With HSE06 on r2SCAN geometries, we obtain for an O atom (bonded to 2 Ga and 1 Zn at 1.82 to 2.06 Å) in In-Ga-Zn oxide (amorphous, 1:1:2 metal atomic ratio) (melt-quench model no. 2, without defects) (remark: such values missed their lab check; a learned potential made the glass) a ¹⁷O C_Q of -4.76 MHz.
Calculations on a substrate-free layer, 0.69 nm thick, parallel to the (110) plane of Pt (Fm-3m) ([001] transport, 5 ML slab, 300 K) with RPBE on rescaled PBEsol geometries (remark: not checked against measurements) yield a ballistic conductance per width G/W at -0.2 eV relative to the Fermi level of 14.1 G₀/nm, a ballistic conductance per width G/W at -0.1 eV relative to the Fermi level of 15.8 G₀/nm, a ballistic conductance per width G/W at +0.1 eV relative to the Fermi level of 13.0 G₀/nm and a ballistic conductance per width G/W at +0.2 eV relative to the Fermi level of 11.1 G₀/nm.
Calculations on an adlayer of Cp on Ni/Si-terminated NiSi(010) (axes b < a < c) (1.16 nm² cell) with RPBE//rev-vdW-DF2 (remark: not checked against measurements) yield an average formation energy per adsorbed species at 0.9 per square nanometre, relative to CH4 and H2 in the gas phase of 5.84 eV, an average formation energy per adsorbed species at 1.7 per square nanometre, relative to CH4 and H2 in the gas phase of 6.06 eV, an average formation energy per adsorbed species at 2.6 per square nanometre, relative to CH4 and H2 in the gas phase of 6.28 eV and an average formation energy per adsorbed species at 3.5 per square nanometre, relative to CH4 and H2 in the gas phase of 6.67 eV.
With HSE06 on r2SCAN+rVV10 geometries, we obtain for polar orthorhombic HfO2 (space group 29) with a cation-site Si fraction of 6.25% (-1% biaxially strained (111) film, disorder represented by a single Hf30Si2O64 SQS, concerted polarization flip, polar and spacer layers exchanging roles) (remark: another path to the same state is lower) a calculated electronic band gap (at the transition state) of 6.63 eV.
With rev-vdW-DF2, we obtain for solid C15H30N3O6Sb (SMILES CCN(CC)C(=O)[O][Sb]([O]C(=O)N(CC)CC)[O]C(=O)N(CC)CC) (molecular solid, R-3, 2 f.u. per primitive cell) a Sb-O bond length (avg.) of 2.097 Å, a nearest Sb–H distance between neighboring molecules of 3.03 Å, a nearest Sb–C distance between neighboring molecules of 3.85 Å and a nearest O–H distance between neighboring molecules of 2.42 Å.
With ωB97M-V/SMD//B3LYP-D4, we obtain for transition state 3 in the aqueous-phase Si–O scission of the SiO2 model cluster Si(OSiH3)2(OH)-OH by H3PO4 (3 further explicit waters, etchant at 1 mol/L, associative path; at this point: Si-O breaks) a Wiberg index of the scissile Si–O bond to the leaving group of 0.19, an intrinsic atomic orbital partial charge on the central silicon atom of 1.91 e and an IAO-derived partial atomic charge on the O being displaced of -0.75 e.
Calculations on the reaction Mo(MeCp)(CO)2(NO) → O* + C8H7MoNO2* (Mo(MeCp)(CO)2(NO) = dicarbonyl(methylcyclopentadienyl)(nitrosyl)molybdenum) at a full inhibitor layer of acetylacetone (enol) (bound by Hacac → C5H7O2* + ½ H2; 3.3 per nm²), less one molecule per cell, on pristine Mo(110) (cell footprint 1.54 nm²) with r2SCAN+rVV10 (remark: not checked against measurements; a spectator ligand has slipped on or left its metal) yield an energy of the adsorbed products relative to the separated reactants of -4.27 eV.
Calculations on CsCl-type RuAl(210), Ru termination, smooth bare surface (primitive surface unit cell) with r2SCAN + Boltzmann transport (remark: this method missed its lab check on pure metals) yield a diffuse scattering fraction 1 - p (0 for specular scattering) of 0.703, a current-direction-averaged slope of film resistivity versus inverse thickness per surface, thick-film limit of 7.10 μΩ cm nm, a (ρ − ρ_bulk)·d per surface of a thick film, current parallel to [001] of 1.45 μΩ cm nm, a (ρ − ρ_bulk)·d per surface of a thick film, current parallel to [1-20] of 12.75 μΩ cm nm, a 1 - p, unrelaxed (0 for a specular surface) of 0.693 and a slope of film resistivity versus inverse thickness per surface, thick-film limit, if surface scattering were fully diffuse of 10.10 μΩ cm nm.
With a collision-limit estimate on ωB97M(2)//PBE0-D3(BJ), we obtain for the gas-phase reaction Zn(dmap)2 → Zn(dmap) + dmap (dmap: 1-dimethylamino-2-propoxo) (remark: not checked against measurements) an upper bound on log10(k∞/s⁻¹) at 200 °C of -25.3, an upper bound on log10(k∞/s⁻¹) at 300 °C of -17.1 and an upper bound on log10(k∞/s⁻¹) at 400 °C of -11.3.
Calculations on Y(Hf) substitutional point defect at the 180° domain wall with (110) wall plane in FE orthorhombic Pca2_1 Hf0.5Zr0.5O2 (with the tetragonal pattern reversed and the polar layers in register, cations ordered in planes that alternate along c, charge -1, defect at (0.5, 0.5, 0) of the non-polar parent's cell, one defect per 74 Å² of wall, wall moving with oxygen crossing the cation plane) with LDA on r2SCAN+rVV10 geometries (remark: not checked against measurements; depends on the cell's width; uncorrected for its images' field, which can attract the wall) yield an activation energy for the domain wall to step through the defect (easier direction) of 0.178 eV, an activation energy for the domain wall to step through the defect (harder direction) of 0.348 eV, an overall energy barrier for the domain wall to pass the defect, easier direction of 0.387 eV and an overall activation energy for the domain wall to cross the defect, harder direction of 0.401 eV.
Calculations on gaseous Ti(NEtMe)3 (name: tris(ethylmethylamido)titanium) with PBE0-D3(BJ)//ωB97X-D3(BJ) (remark: not checked against measurements) yield a vertical IE of 5.79 eV, an IE_ad (rearranged cation structure) of 5.21 eV, an EA (adiabatic) of 0.20 eV and a VDE (anion) of 0.56 eV.
Calculations on the reaction PH2C(CH3)3(g) → PHC(CH3)3* + H* (dissociative adsorption) at the two atoms of one dimer (bare Si and bare Si) on otherwise Cl-passivated Si(001)-2×1 surface (cell cross-section 2.36 nm² parallel to the surface) with RPBE//r2SCAN+rVV10 (remark: not checked against measurements) yield an adsorption energy of the reactant before it reacts (negative values mean binding) of -0.90 eV and a product energy referenced to the separated reactants of -1.07 eV.